Calculated properties

r2SCAN run on ScInAlN3 (P3m1), mercury dopant on an indium site (Hg_In) (site 1 of 2), 1 in every 6 substituted finished: energy of substitution = 3.79 eV
PBEsol run on Mg3HfTi2N6 (C2/m), sulfur dopant on a nitrogen site (S_N) (site 2 of 2), 1 in every 18 substituted (remark: doubtful) finished: energy of substitution = 1.23 eV